Calculated properties

## one Nb atom on free-standing monolayer 1T-PtSe2 with one Pt vacancy
r²SCAN+rVV10 results
remark: this method missed its lab check; may not be converged
ETS (through-sheet penetration, free atom = 0): -4.11 eV
E_f of the penetration transition state (μ_Nb = bulk Nb): 2.66 eV

## amorphous In-Ga-Zn oxide (In:Ga:Zn = 3:2:1), Ga atom (neighbours O at 1.81, 1.83, 1.84 and 1.90 Å; nearest metal Zn at 3.00 Å), defect-free, quenched sample 7
HSE06 ΔSCF on r²SCAN geometries results
remark: not checked against measurements; a learned potential made the glass
Ga 2p XPS binding energy shift vs. the mean over Ga atoms in the defect-free film: 0.21 eV

## interstitial hydrogen near the interface between amorphous Al₂O₃ and monolayer MoS₂, 1.0 Å inside a-Al₂O₃ from interface 1, coordinated by 1 O (q = +1) or 1 S (q = -1)
r²SCAN+rVV10 results
remark: one site in one model; shallow levels aren't counted
equilibrium defect charge for any Fermi-level position within the band gap of monolayer MoS₂: 1 e

## aqueous cleavage of the Ge-Ge bond of GeH3-GeH3 (a cluster model of germanium) by F⁻ with NH4⁺, 3 extra explicit H2O, [preassociated etchant] = 1 M, direct route, no adduct
r²SCAN-D4/SMD//B3LYP-D4 results
remark: this method missed its lab check; no saddle was found, so a constrained structure stands in for it
Gibbs free energy change from the isolated reactants to the first transition state, where the germanium–fluorine bond forms and the germanium–germanium bond breaks, at 25 °C: 143.6 kJ mol⁻¹
ΔG of TS2 vs. separated reactants (Ge–O formation, 25 °C): 142.4 kJ mol⁻¹

## TaC (Fm-3m), Fe migration by the vacancy mechanism, on C's site, paired with a vacancy of C, rich limits set by the pure elements or spontaneous vacancies, ignoring other compounds
PBEsol on r²SCAN geometries results
remark: the same calculation in r2SCAN missed its lab check; diffusion in real samples may be far faster
activation energy of diffusion with equilibrium vacancies, Ta-rich: 2.29 eV
activation energy of diffusion with equilibrium vacancies, C-rich: 2.72 eV

## ferroelectric o-phase (Pca21) Hf₀.₅Zr₀.₅O₂ (001) layer between two grounded Ti-terminated TiN (111) contacts, 8 cation planes thick, ordered alloy, rock-salt TiN strained to fit the film, abrupt single-domain model, polarization counted from cubic fluorite, with Ta in place of all the outermost cations and 1/2 O added for each outermost cation at its top interface, at the bottom electrode
RPBE on r²SCAN+rVV10 geometries results
remark: the same calculation in r2SCAN+rVV10 missed its lab check; includes any change in the interface's bonding
ΔφBn on switching P from pointing toward the electrode to pointing away from it: 0.50 eV

## silanol-terminated SiO₂ (α-cristobalite, (101) face) with 4.9 single ≡Si–OH sites per nm², C atom (in C7H14HfN3; bonded to H, 2 C and Hf; one of 5 alike) of the adsorbed product of the step O-Hf(C5H5)(NMe2)2* + N2H4 → O-Hf(C5H5)(NMe2)(NHNH2)* + HNMe2 (earlier: HfCp(NMe2)3 binds at O-H and loses NMe2 as HNMe2), coverage 0.61 × 10¹⁴ cm⁻²
PBEsol ΔSCF on r²SCAN+rVV10 geometries results
remark: its lab check passed, but had no case like this; the product may have lower forms
C 1s binding energy (referenced to the vacuum level of the adsorbate-free surface, calibrated to one measured line): 290.54 eV

## O vacancy near the interface of orthorhombic Hf₀.₅Zr₀.₅O₂(100) on amorphous Al₂O₃, 5.1 Å into the amorphous Al2O3 from interface 2, at a site bonded to 3 Al, Fermi level at the VBM of orthorhombic Hf0.5Zr0.5O2, against O2 molecules
HISS results
remark: one site in one model; not checked against measurements
formation energy, charge state +1: 2.97 eV
formation energy, charge state 0: 6.91 eV

## thermal ALD of NiAl on Al/Ni-terminated NiAl(110) from Ni(iPr-amd)2, then AlH(CH3)2, doses: 10 Pa for 2 s then 100 Pa for 10 s, with 5 s purges, iPr-amd: N,N'-diisopropylacetamidinate
a mean-field microkinetic model on optB88-vdW//rev-vdW-DF2 (worse than guessing on published processes) results
remark: this model missed its lab check; the precursor already loosens a ligand as it lands; the model has no sink for the precursor's carbon, so any that stays limits growth; saturation is unsure, as dense layers rebuild the surface; no growth of NiAl, with solid C favoured; that may be false, as this functional puts deposition too far uphill
net growth per cycle (GPC) of Al at 100 °C: 0.00 atoms/nm²
net growth per cycle (GPC) of Ni at 100 °C: 0.00 atoms/nm²

## amorphous Ga-Zn oxide (Ga:Zn = 1:2), Ga atom (with a share of the trapped electrons; neighbours O at 1.84, 1.88 and 2.14 Å; nearest metal Ga at 2.56 Å; 1.49 Å from the defect) at an O vacancy holding one H (charge -1; as H on metal; the missing O was bonded to 3 Ga; nearest metals Ga at 1.5 Å, Ga at 1.9 Å, Ga at 2.0 Å, Zn at 2.5 Å and Zn at 3.4 Å)
r2SCAN results
remark: a learned potential made the glass; it may ionize in a larger cell; metals trap two of the electrons, and in HSE06 such forms are almost never as stable as charge +1
gain ΔNs in sphere-integrated s-state occupation, referenced to the same atom in the defect-free system: 0.14

## a CuInP2S6-type monolayer of CuLaP2S6, lowest form kept from a search in a 1×2 cell, on the polar form's lattice, space group P21
r²SCAN+rVV10 results
remark: not checked against measurements; only roughly relaxed, and may have returned to the polar or another known form
relative energy with respect to the polar structure: -157.00 meV per 10-atom cell
magnitude of the dipole potential step across it: 0.00 V
thickness d (outermost atomic plane to outermost atomic plane): 4.74 Å

## TiAlN₂ (I4₁/amd, No. 141), one C atom captured by the Al monovacancy, C adjacent to 1 N, with N of the host shifted off the regular lattice sites
r²SCAN+rVV10 on rescaled r²SCAN geometries results
remark: not checked against measurements; a site further from the vacancy may bind it more; the lone vacancy reconstructs, with one Ti atom moved from its own site to a site of Al
binding energy Eb between the vacancy and the C interstitial (zero-point vibrations omitted, positive if binding is favourable): -0.02 eV
zero-point-corrected vacancy binding energy E_bind of interstitial C (ZPE from r2SCAN, positive when binding is favorable): -0.01 eV

## amorphous phase of In-Ga-Zn-O with 1:3:2 cation stoichiometry, O atom (neighbours Ga at 1.89 Å (which has 5 O), Zn at 1.99 Å (4 O), Zn at 1.99 Å (4 O), Zn at 2.00 Å (4 O)), defect-free, melt-quenched sample 8, broadened by 1 eV, energy scale aligned to the experimental peak of ZnO
r²SCAN with half a core hole results
remark: such values missed their lab check; a learned potential made the glass
X-ray absorption onset E_onset at the O K edge (0.25 Mb criterion): 532.51 eV
center of gravity of the O K-edge absorption from 528 to 548 eV: 539.33 eV
1st peak energy in O K-XANES (of 2 peaks): 537.1 eV
energy of the 2nd of 2 peaks in the O K-edge XANES: 539.3 eV

## α-AlF₃, (11-20) surface, ligand transfer F* + TiCl4 → Cl* + TiFCl3, which hands Cl to a top Al atom (originally bonded to 5 F), 1.39 nm² surface cell
ωB97M-V//r²SCAN+rVV10 results
remark: not checked against measurements
energy of the deepest well located, relative to the separated reactants: -1.82 eV
reaction energy from the deepest bound state found to the separated products: 1.82 eV

## amorphous HfO₂ on an amorphous InGaZn₄O₇ substrate, Ga atom (bonded to 3 O at 1.81 to 2.21 Å and 1 N at 1.83 Å; bonded to the added N; 0.2 Å into the amorphous InGaZn4O7 from the interface) at an O vacancy with 2 N in place of 2 O beside it (charge +6; 1.3 Å into the amorphous InGaZn4O7 from the interface) in a stack
PBEsol ΔSCF on HSE06 geometries results
remark: atoms' shifts narrowly missed their lab check; one small model of the interface; includes a wider rearrangement of the stack; an unsure alignment; atoms move off their sites; the defect has rebonded away from its first site
Ga 2p CLS vs. the same atom with the defect absent: 0.77 eV
Ga 2p binding-energy shift excluding final-state screening, vs. the same atom with no defect: 1.25 eV
final-state relaxation contribution to the Ga 2p BE shift vs. the same atom with no defect: -0.48 eV

## single hafnium adatom on the (111) surface of TiN with a full monolayer of oxygen where the next nitrogen layer would be
r²SCAN+rVV10 results
remark: this method missed its lab check on metal adatoms; an idealized termination
ΔE_ads from the free atom (negative = exothermic): -6.502 eV